First-principles data

Lu2SrBaSe6 in Cm / optB88-vdW (remark: doubtful: it includes the strain energy of another functional's geometry) / formation energy per atom: -1.82 eV per atom
ordered PtSi0.75Ge1.25 in P-43m / HSE / formation energy per atom: -0.39 eV per atom
TiTa2Nb3C3 in R3 / GGA-PBEsol / formation energy per atom: -0.61 eV per atom
Ga2Se2Te in R-3m / rVV10 / formation energy per atom: -0.30 eV per atom
MoTiSi in Ima2 / PET-MAD-S 1.6 (machine-learned potential) / formation energy per atom: -0.60 eV per atom
Au2KCs3P2 in Pm / PET-MAD-S 1.6 (machine-learned potential) / formation energy per atom: -0.57 eV per atom
AgIr2ScB2 in Cmmm / PET-OMat-S (machine-learned potential) / formation energy per atom: -0.26 eV per atom
Co3Mn3Zr3Si2Ge in Imm2 / MACE-MPA-0 (machine-learned potential) / formation energy per atom: -0.34 eV per atom
theta-Ni2Si in P63/mmc / GGA-PBEsol / formation energy per atom: -0.58 eV per atom [expt.: Ni2Si (Pnma): formation enthalpy -33.6 kcal/mol (298 K)]
SnW2S3Se3 in Cm / HSE06+D3(BJ) (remark: doubtful: it includes the strain energy of another functional's geometry) / formation energy per atom: -0.46 eV per atom
ZnTe in I4/m / HSE / formation energy per atom: -0.50 eV per atom [expt.: ZnTe (F-43m): formation enthalpy -28.1 kcal/mol (298 K)]
InPt2Mg in I4/mmm / DFT-LDA / formation energy per atom: -0.71 eV per atom